Simulation summary

Calculations on Sb on a lattice site neighboring O at an interstitial site (Sb_Ge–O_i) in α-Ge (expt. lattice, Q = +1) with r²SCAN (remark: such values missed their lab check; one k-point can split like atoms by about 0.3 eV) yield an initial-state chemical shift of the germanium 2p binding energy, referenced to the perfect lattice, for the atom with the higher value of 2 distinct kinds lying 3.6 Å from the centre of the defect of 0.26 eV, a Ge 2p EB(defective) − EB(pristine) in the initial-state picture for an atom 3.7 Å from the defect centre of 0.27 eV, a Ge 2p EB(defective) − EB(pristine) in the initial-state picture for an atom 3.8 Å from the defect centre of 0.28 eV, a Ge 2p EB(defective) − EB(pristine) in the initial-state picture for an atom 3.9 Å from the defect centre of 0.00 eV, a Ge 2p EB(defective) − EB(pristine) in the initial-state picture for an atom 4.0 Å from the defect centre of 0.02 eV and a Ge 2p EB(defective) − EB(pristine) in the initial-state picture for an atom 4.2 Å from the defect centre of 0.26 eV.